{"formula": "MgB9N", "sg": "R-3m", "case": "at 600 K", "xc": "r2SCAN", "median mean free path of heat-carrying phonons [nm]": 4.6, "median group velocity of heat-carrying phonons [km s⁻¹]": 4.5, "κ-weighted median phonon relaxation time [ps]": 1.2}
{"formula": "tetragonal YTOS", "sg": "I4/mmm", "case": "300 K", "xc": "r2SCAN", "median mean free path of heat-carrying phonons [nm]": 27, "median group velocity of heat-carrying phonons [km s⁻¹]": 3.5, "κ-weighted median phonon relaxation time [ps]": 6.8}
{"formula": "tetragonal B2AsP", "sg": "I-42d", "case": "600 K", "xc": "r2SCAN", "median mean free path of heat-carrying phonons [nm]": 290, "median group velocity of heat-carrying phonons [km s⁻¹]": 4.7, "κ-weighted median phonon relaxation time [ps]": 64}
{"formula": "tetragonal ordered Hf0.75Zr0.25O2", "sg": "I-42m", "case": "300 K", "xc": "r2SCAN", "median mean free path of heat-carrying phonons [nm]": 1.3, "median group velocity of heat-carrying phonons [km s⁻¹]": 3.5, "κ-weighted median phonon relaxation time [ps]": 0.31}
{"formula": "monoclinic Gd3(BO3)2F3", "sg": "C2/c", "case": "300 K", "xc": "r2SCAN", "median mean free path of heat-carrying phonons [nm]": 16, "median group velocity of heat-carrying phonons [km s⁻¹]": 2.7, "κ-weighted median phonon relaxation time [ps]": 5.6}
{"formula": "rhombohedral Ba2MgC6O6N6", "sg": "R-3", "case": "600 K", "xc": "r2SCAN", "median mean free path of heat-carrying phonons [nm]": 14, "median group velocity of heat-carrying phonons [km s⁻¹]": 2.9, "κ-weighted median phonon relaxation time [ps]": 3.5}
{"formula": "cubic manganese dioxide", "sg": "Fd-3m", "case": "600 K", "xc": "r2SCAN+U", "median mean free path of heat-carrying phonons [nm]": 40, "median group velocity of heat-carrying phonons [km s⁻¹]": 3.6, "κ-weighted median phonon relaxation time [ps]": 10}
{"formula": "monoclinic PtSnS4", "sg": "P2/m", "case": "300 K", "xc": "r2SCAN+rVV10", "median mean free path of heat-carrying phonons [nm]": 110, "median group velocity of heat-carrying phonons [km s⁻¹]": 3.0, "κ-weighted median phonon relaxation time [ps]": 29}